DFT results

HSE06 gives Hf6FeSn2 [P-62m] a DOS near EF (about ±0.4 eV) of 0.566 states/eV per atom. HSE06 predicts that boron incorporated on the carbon sublattice (BC) (next to 6 Hf) in Hf2ZrC2N [P3m1] (25% B substitution) has a DOS near EF (about ±0.4 eV) of 0.193 states/eV per atom. PBEsol gives a (110) film of SrTl (about 8 Å thick, with Mg for the outermost Sr) (remark: doubtful) a DOS near EF (about ±0.2 eV) of 0.720 states/eV per atom. PBEsol predicts that platinum incorporated on the palladium sublattice (PtPd) in Ca2PdCuP2 [P-6m2] (on 1 of 4 sublattice sites) has a substitutional energy of -0.26 eV. r2SCAN+SOC gives Pd substituting for Ru (site 1 of 2) in Ru3Rh2CoAl6 [C2/m] (1 in 6) a DOS near EF (about ±0.4 eV) of 0.246 states/eV per atom. r2SCAN+D3(BJ) predicts that antimony incorporated on the arsenic sublattice (SbAs) in AsP3 [Cm] (on 1 of 12 sublattice sites) (remark: doubtful) has an a of 10.80 Å and an atomic volume change ΔΩ/Ω0 of 0.654 %. PBEsol predicts that MnIrCoAl [F-43m] (remark: without LO-TO splitting) has a highest-frequency Γ mode without LO–TO splitting of 338 cm⁻¹. MACE-MPA-0 (machine-learned potential) gives Pt substituting for Rh in Ir4Rh [C2/m] (1 in 6) a substitutional energy of 0.27 eV. LDA gives body-centered cubic vanadium(11-20) (10.7 Å thin film) a WF of 5.17 eV. Experimentally, V (Im-3m) has a work function of 4.4 eV. HSE12 gives the (110) surface of Ti3Ru2 [P4/mmm] (8.6 Å film) a computed Eg of 0.00 eV. HSE06 gives the (110) surface of half-Heusler TiNiGe [F-43m] (7.9 Å film) a computed direct band gap of 0.497 eV. HSE06 predicts that Zr3CuN [Cmcm] has a computed Eg of 0.00 eV.